First-principles data

WMo (#74), uniaxial strain ε = -2.4% along [010]; GGA-PBEsol; density of states N(E) averaged over approximately EF ± 0.2 eV: 0.519 states/eV per atom; strain energy: 10.69 meV/atom; uniaxial stress σ (positive in tension): -8.963 GPa
Cs2HgTe (#225); PBE+D3(BJ); heat of formation: -0.78 eV/atom